Simulation summary

isolated Mn adatom at the A-type step (square microfacet) of Pd(111) by transition-state theory on PBEsol (remark: the same calculation in r2SCAN+rVV10 missed its lab check on barriers) → ledge-diffusion hop rate per path along the step bottom at 25 °C 61000 s⁻¹, ledge-diffusion hop rate per path along the step bottom at 100 °C 2.3e+06 s⁻¹, ledge-diffusion hop rate per path along the step bottom at 250 °C 1.4e+08 s⁻¹, ledge-diffusion hop rate per path along the step bottom at 400 °C 1.4e+09 s⁻¹
isolated Ni adatom at the A-type step (square microfacet) of Re(0001) by transition-state theory on RPBE with r2SCAN+rVV10's prefactor (remark: the same calculation in r2SCAN+rVV10 missed its lab check on barriers) → ledge-diffusion hop rate per path along the step bottom at 25 °C 0.013 s⁻¹, ledge-diffusion hop rate per path along the step bottom at 100 °C 12 s⁻¹, ledge-diffusion hop rate per path along the step bottom at 250 °C 28000 s⁻¹, ledge-diffusion hop rate per path along the step bottom at 400 °C 2e+06 s⁻¹
single Au adatom at a close-packed step of V(110) by transition-state theory on RPBE with PBEsol's prefactor (remark: the same calculation in r2SCAN+rVV10 missed its lab check on barriers) → ledge-diffusion hop rate per path along the step bottom at 25 °C 5.6e+07 s⁻¹, ledge-diffusion hop rate per path along the step bottom at 100 °C 4.3e+08 s⁻¹, ledge-diffusion hop rate per path along the step bottom at 250 °C 4.4e+09 s⁻¹, ledge-diffusion hop rate per path along the step bottom at 400 °C 1.6e+10 s⁻¹
isolated Zr adatom at the A-type step (square microfacet) of Ag(111) by transition-state theory on PBEsol with r2SCAN+rVV10's prefactor (remark: the same calculation in r2SCAN+rVV10 missed its lab check on barriers; the adatom is metastable, as it's lower once it enters or rearranges the surface; functionals disagree on its spin) → ledge-diffusion hop rate per path along the step bottom at 25 °C 1.4e+06 s⁻¹, ledge-diffusion hop rate per path along the step bottom at 100 °C 2.5e+07 s⁻¹, ledge-diffusion hop rate per path along the step bottom at 250 °C 6.8e+08 s⁻¹, ledge-diffusion hop rate per path along the step bottom at 400 °C 4.2e+09 s⁻¹